We ran PBEsol on HSE06 geometries on antisite N on the Ga sublattice (N_Ga) in wurtzite GaN (charge +1, spin 1/2, about C3v symmetry, nucleus: Ga with 4 N at 1.93 to 1.94 Å, 4.9 Å from the atom with the most spin) (remark: rough, as it's sensitive to the k-mesh; the isotropic part lacks core polarization) and found that its gallium-69 contact hyperfine constant is 11.5 MHz and its ⁶⁹Ga anisotropic hyperfine parameter b (A∥ = a + 2b) is 0.97 MHz.